Computed values

LDA gives a 2D form of Ta3CSe3 in #148 (N = 2 layers) an electronic DOS in a window of about ±0.2 eV centered on the Fermi energy of 0.421 states/eV per atom.
r2SCAN+rVV10 predicts that tantalum replacing niobium (Ta_Nb) in Ni2FeNb in #139 (1 of 9 replaced) has an electronic DOS in a window of about ±0.4 eV centered on the Fermi energy of 0.640 states/eV per atom, a spin polarisation near the Fermi level of -40.81 %, a total spin moment per cell of 19.94 μ_B and a largest single-site spin moment (m_max) of 2.527 μ_B.
SevenNet-l3i5 (machine-learned potential) gives MgAs2O6 in #162 a compression modulus of 133 GPa.
HSE06 gives Mo2PbK2O8 in #166 (remark: doubtful) a CBM effective mass of 1.40 mₑ.
HSEsol predicts that NbFrF6 in #148 has a calculated electronic band gap of 7.52 eV.
r2SCAN+SOC predicts that Sr2MgZn in P4/mmm has a mean atomic volume of 32.9 Å3/atom.
MS-B86bl gives Al substituting for Ge in Sr3GeO5 in P-43m (1 in 4) a calculated maximum bandgap in the neighbourhood of the Fermi energy of 3.241 eV and a calculated electronic gap between occupied and empty levels of 0.000 eV.
HSE06 gives Rh5ScMg4 in #123 (remark: doubtful: it includes the strain energy of another functional's geometry) an E_form of -0.77 eV/atom.
HSE12s predicts that Hf2Sn2S5Te3 in Cm has an electronic DOS in a window of about ±0.4 eV centered on the Fermi energy of 0.139 states/eV per atom.
HSE06 gives the (010) face of TlThTe2Br in #11 (d_slab = 6.7 Å) a valence band maximum below the vacuum level of 5.69 eV.
PBEsol predicts that cadmium replacing yttrium (Cd_Y) in perovskite GaYO3 in #62 (1 of 8 replaced) has a total spin moment per cell of 0.968 μ_B and a largest single-site spin moment (m_max) of 0.137 μ_B.
r2SCAN predicts that a neutral nitrogen interstitial defect (N_i) in Pd9Y2La in #123 (24 atoms per supercell) has a maximum host-atom displacement of 0.132 angstrom.
PBEsol gives the (11-20) face of In3Au4Sb3 in #156 (d_slab = 9.1 Å) a surface formation energy of 0.62 J/m².
r2SCAN predicts that Ga4Ag2VZr in #99 (remark: doubtful: the cells may be in different spin or electronic states, so their differences needn't come from the stated change) has an electronic DOS in a window of about ±0.4 eV centered on the Fermi energy of 0.546 states/eV per atom.
vdW-DF2 predicts that the (10-10) face of AlCu3La2 in #194 (d_slab = 14.4 Å) has an electronic DOS in a window of about ±0.2 eV centered on the Fermi energy of 0.637 states/eV per atom.
r2SCAN gives zirconium replacing titanium (Zr_Ti) in Rh7Ti in #225 (1 of 4 replaced) an electronic DOS in a window of about ±0.4 eV centered on the Fermi energy of 0.959 states/eV per atom.
v2-sregTM gives the (110) face of Nb2HfCN2 in #107 (d_slab = 4.4 Å) an electronic DOS in a window of about ±0.2 eV centered on the Fermi energy of 0.498 states/eV per atom.
r2SCAN-L predicts that the neutral silicon vacancy (V_Si) (8-fold site) in Pt4ScCa2Si3 in #21 (30 atoms per supercell) has an electronic DOS in a window of about ±0.4 eV centered on the Fermi energy of 0.565 states/eV per atom.
r2SCAN+rVV10 gives Ta substituting for Mg in akimotoite (MgSiO3) in R-3 (1 in 8) a substitution energy E_sub of 6.39 eV.
PBEsol gives PdHf2Ge2 in #127 a compression modulus of 158 GPa.
MACE-MPA-0 (machine-learned potential) gives Sc2TaNbO8 in P2 a ΔE_mix vs. Pnc2 ScTaO4 and Pnc2 ScNbO4 of 0.028 meV atom⁻¹.
PBEsol+D3 gives lutetium pyrosilicate in #14 (remark: doubtful) a directionally averaged hole effective mass (harmonic mean) of 2.286 mₑ.
SevenNet-l3i5 (machine-learned potential) gives chlorine replacing fluorine (Cl_F) in yttrium fluoroselenide in #129 (1 of 16 replaced) a substitution energy E_sub of 3.22 eV.
PBEsol+D3 gives ordered In0.6Ga0.4P0.8Sb0.2 in #160 a calculated electronic band gap of 0.00 eV.
r2SCAN predicts that lead replacing silver (Pb_Ag) in Ga4CuAg in #123 (1 of 4 replaced) has a lattice parameter along the a axis of 4.111 angstrom, a cell length c of 6.494 angstrom, an average distance from the dopant site to its 8 nearest neighbors of 2.916 angstrom and an atomic volume change ΔΩ/Ω0 of 4.621 %.
PBEsol+SOC gives VH4O2ICl in #8 (remark: not the ground state; doubtful) a directionally averaged hole effective mass (harmonic mean) of 3.490 mₑ.
r2SCAN gives gold replacing silver (Au_Ag) (site 2 of 2) in CuAg2PTe4 in #82 (1 of 8 replaced) a calculated electronic gap between occupied and empty levels of 0.000 eV.
HSE06 gives the (11-20) face of ordered Cd0.6Hg0.4Se in #160 (d_slab = 8.6 Å) a nearest-neighbor distance averaged over all atoms of 2.600 angstrom, a slab thickness between the outermost nuclei of 7.028 angstrom and a smallest interatomic separation of 2.592 angstrom.
LDA predicts that the (11-20) face of HgAsP in #160 (d_slab = 5.1 Å) has a calculated electronic band gap of 0.53 eV.
r2SCAN gives Sn4Ag in #68 a calculated electronic band gap of 0.00 eV.
r2SCAN+rVV10 gives neutral antisite molybdenum on the nickel sublattice (Mo_Ni) in MoNiF6 in #148 (32 atoms per supercell) a total spin moment per cell of 0.000 μ_B.
HSE06 gives ordered BaSi1.25Ge0.75 in #146 an E_form of -0.43 eV/atom.